Task: estimate the DFT-r2SCAN result for AgTiNbO<sub>5</sub> (Cm).
Answer: formation enthalpy -2.5 eV/atom